Calculated properties

At the r2SCAN+rVV10 level, InBi₂S₄I [No. 12] shows a bulk modulus B of 32 GPa.
At the the study of a defect in HSE06 (with r2SCAN's lattice and size correction) level, interstitial Cu in Y3InO6 [R-3] shows a donor level below the CBM (HSE06) of 0.86 eV, an E_A − E_VBM of the defect (HSE06) of 4.34 eV and a HSE06-calculated depth ΔE of the deepest defect level from the closer of E_c and E_v of 1.55 eV.
At the r2SCAN level, Ti₃SiN [No. 123] shows a density of 4.59 g/cc, an energy above the convex hull of competing phases of 264 meV/atom, a crystal binding energy relative to isolated atoms of 5.73 eV atom⁻¹ and an electronic DOS g(E_F) of 0.72 per eV per atom.
At the band alignment in G0W0 (on r2SCAN's bands) level, orthorhombic Ba₂SiO₄(001) [No. 62] shows an IP (G0W0) of 5.84 eV and an E_vac − E_CBM (G0W0, most stable face) of -1.68 eV.
According to r2SCAN+rVV10, olivine-type Mn₂SiS₄ [No. 62] has a maximum local magnetic moment of 4.32 μ_B, a saturation magnetic polarisation J_s of 0.00 T and an energy change from FM to the most stable non-FM ordering of -73 meV per magnetic atom.
At the r2SCAN level, double perovskite TaYSr₂O₆ shows a formation energy of -3.5 eV atom⁻¹.
According to r2SCAN, Fe₉Nb₂Er [No. 166] has a bulk modulus B of 154 GPa.
At the r2SCAN level, TbNiAl [P-62m] shows a shear modulus μ of 39 GPa and a Young's modulus of 102 GPa.
According to r2SCAN, Al₂Fe₂₁B₆ [No. 225] has a formation energy of -0.2 eV atom⁻¹.
At the r2SCAN+rVV10 level, Cs₃TeF(221) [No. 221] shows a surface energy γ of 0.3 J/m^2.
Experiment gives Fe0.2Co0.8 (alloy) a saturation moment per atom of 1.95 μB. At the r2SCAN level, Co₄Fe [No. 166] shows a maximum local magnetic moment of 2.98 μ_B, a saturation magnetic polarisation J_s of 2.20 T, a Fermi-level spin polarization magnitude of 64 % and an energy change from FM to the most stable non-FM ordering of 231 meV per magnetic atom.
According to r2SCAN, IrFe₁₅ [No. 221] has a mean atomic volume of 12 Å^3/atom.
At the HSE06 level, MoLuO₄ [No. 2] shows a calculated E_g^dir of 2.05 eV.
At the r2SCAN+rVV10 level, WYSrBaO₆ [No. 2] (remark: the magnetic order is undecided) shows a maximum local magnetic moment of 0.46 μ_B, a saturation magnetic polarisation J_s of 0.08 T and an energy change from FM to the most stable non-FM ordering of 3 meV per magnetic atom.
According to the study of adsorption in HSE06 (starting from r2SCAN's structures), Ga₂ZnZr₂(310) [No. 127] has an E_ads(H) from HSE06 of -0.83 eV, an E_ads(N) from HSE06 of -2.35 eV and a difference in adsorption energies (H minus N) at the HSE06 level of 1.52 eV.
According to r2SCAN+rVV10, ordered Mg₀.₅Zn₀.₅Te [No. 115] has a density of 4.66 g/cc, an energy above the convex hull of competing phases of 21 meV/atom and a crystal binding energy relative to isolated atoms of 2.89 eV atom⁻¹.